First-principles data

Task: estimate the GGA-PBE result for an ordered Sr<sub>0.5</sub>Ca<sub>0.5</sub>H<sub>2</sub>(100) slab (Pmn2<sub>1</sub>, orthorhombic) (9.3 Å thick film).
Answer: IP 4.34 eV

Task: estimate the DFT-LDA result for In<sub>9</sub>AlGa<sub>2</sub>N<sub>12</sub> (P31m, trigonal).
Answer: V/N 14.2 Å^3/atom

Task: estimate the DFT-LDA result for the (110) surface of L10 NiFe (P4/mmm) (3.5 Å film) (remark: doubtful: it includes the strain energy of another functional's geometry).
Answer: surface formation energy 2.97 J m⁻²

Task: estimate the GGA-PBEsol result for a TiO<sub>2</sub>-II(010) slab (11.0 Å thick film).
Answer: avg. NN distance r<sub>NN</sub> 1.842 angstrom, film thickness (nucleus to nucleus) 9.791 angstrom and closest atom–atom distance 1.797 angstrom

Task: estimate the GGA-PBEsol result for a neutral F interstitial in SnGe (F-43m) (32-atom cell) (remark: doubtful).
Answer: DOS near E<sub>F</sub> (about ±0.4 eV) 0.131 states/eV per atom

Task: estimate the WC result for Ga<sub>8</sub>P<sub>5</sub>N<sub>3</sub> (I-4m2, tetragonal) (remark: doubtful: it includes the strain energy of another functional's geometry).
Answer: heat of formation -0.22 eV per atom

Task: estimate the r²SCAN result for substitutional Cd on the Cu site in CaCuP (P6<sub>3</sub>/mmc, hexagonal) (x_Cd = 25%).
Answer: DOS near E<sub>F</sub> (about ±0.4 eV) 0.204 states/eV per atom

Q: What does DFT-LDA give for substitutional Sr on the Ca site in CaMn<sub>2</sub>PAs (P3m1, trigonal) (site fraction 1/6)?
A: The DOS near E<sub>F</sub> (about ±0.4 eV) is 0.762 states/eV per atom, the spin polarisation in the vicinity of the Fermi level is 0.94 %, the net spin magnetization integrated over the cell is 19.85 μ_B and the largest atomic spin magnetic moment is 1.672 μ_B.

Task: estimate the r²SCAN result for substitutional B on the C site (site 3 of 3) in Ti<sub>8</sub>C<sub>5</sub> (R-3m, rhombohedral) (site fraction 1/10).
Answer: DOS near E<sub>F</sub> (about ±0.4 eV) 0.514 states/eV per atom

Task: estimate the RPBE result for WGeSi (Cmcm, orthorhombic).
Answer: DOS near E<sub>F</sub> (about ±0.2 eV) 0.163 states/eV per atom

Task: estimate the DFT-LDA result for substitutional Al on the Si site (site 5 of 6) in ordered Ge<sub>0.4</sub>Si<sub>0.6</sub> (R3m, rhombohedral) (site fraction 1/24) (remark: doubtful).
Answer: net spin magnetization integrated over the cell 0.001 μ_B and largest atomic spin magnetic moment 0.000 μ_B

Q: What does DFT-LDA give for neutral interstitial Li in Pb<sub>2</sub>ZrTiO<sub>6</sub> (P4mm, tetragonal) (relative to the pure elements, supercell of 30 atoms) (remark: doubtful: it includes the strain energy of another functional's geometry)?
A: The defect formation energy is -0.55 eV.

Experiment gives Al2S3 (P61) a formation enthalpy of -172.9 kcal/mol (298 K, combustion microbomb calorimetry).
Q: What does PW91 give for Al<sub>2</sub>S<sub>3</sub> (R-3c, rhombohedral) (remark: doubtful: it includes the strain energy of another functional's geometry)?
A: The heat of formation is -1.07 eV per atom.

Task: estimate the DFT-LDA result for a nanosheet of α-GeSe (Pnma, orthorhombic) (3-layer stack).
Answer: cleavage energy 0.47 J m⁻²

Q: What does rev-vdW-DF2 give for a nanosheet of PtSSe (P2<sub>1</sub>/m, monoclinic) (3-layer stack)?
A: The electron affinity is 4.85 eV.

Task: estimate the AM05 result for CaAl2Si2 (P-3m1).
Answer: DOS near E<sub>F</sub> (about ±0.4 eV) 0.154 states/eV per atom